Simulation summary

Q: What does rVV10 give for ordered GeS0.25Se0.75 (No. 6) (uniaxial [100] strain of +2.4%)?
A: The maximum distance from Se to its first-shell neighbors is 2.635 angstrom and the mean transverse strain ε_trans is -0.732 %.

Task: estimate the r2SCAN meta-GGA result for SnGeS3Se (P1) (-1.5% biaxial strain in the (001) plane).
Answer: maximum distance from Se to its first-shell neighbors 2.538 angstrom and strain perpendicular to the (001) plane 1.742 %

Task: estimate the r2SCAN+D3(BJ) result for W2SeTe3 (Pm) (+1.5% uniaxial strain along [010]).
Answer: maximum distance from Se to its first-shell neighbors 2.699 angstrom and mean transverse strain ε_trans -0.517 %

Q: What does r2SCAN+D3(BJ) give for ordered MoSe0.75Te1.25 (No. 6) (P = 8 GPa)?
A: The maximum distance from Se to its first-shell neighbors is 2.613 angstrom and the volume change is -11.60 %.

Task: estimate the DFT (PBEsol) result for Cd3SeTe2 (No. 44) (P = 8 GPa).
Answer: maximum distance from Se to its first-shell neighbors 2.540 angstrom and volume change -12.16 %

Q: What does DFT (PBEsol) give for ordered Cd0.8Zn0.2Se0.2S0.8 (No. 8) (uniaxial [010] strain of -2.4%)?
A: The maximum distance from Se to its first-shell neighbors is 2.611 angstrom and the mean transverse strain ε_trans is 0.810 %.

Task: estimate the DFT (PBE) result for ZrSnS2Se2 (C2) (-1.5% uniaxial strain along [010]).
Answer: maximum distance from Se to its first-shell neighbors 2.566 angstrom and mean transverse strain ε_trans 0.824 %

Task: estimate the DFT (PBEsol) result for ordered Cd0.5Zn0.5Se (No. 8) (-2.4% equibiaxial strain in (001)).
Answer: maximum distance from Se to its first-shell neighbors 2.633 angstrom and strain perpendicular to the (001) plane 2.563 %

Task: estimate the r2SCAN meta-GGA result for ordered CdS0.5Se0.25Te0.25 (No. 8) (-2% equibiaxial strain in (001)).
Answer: maximum distance from Se to its first-shell neighbors 2.686 angstrom and strain perpendicular to the (001) plane 2.346 %

Task: estimate the DFT (PBEsol) result for BaAg2TiSe4 (I222).
Answer: maximum distance from Se to its first-shell neighbors 2.532 angstrom

Q: What does PBE+D3(BJ) give for Se2S (No. 5) (-3% equibiaxial strain in (001))?
A: The maximum distance from Se to its first-shell neighbors is 2.450 angstrom and the strain perpendicular to the (001) plane is 1.518 %.

Task: estimate the DFT (PBEsol) result for ordered MgS0.25Se0.75 (No. 6) (uniaxial [001] strain of -1.2%).
Answer: maximum distance from Se to its first-shell neighbors 2.582 angstrom and mean transverse strain ε_trans 0.442 %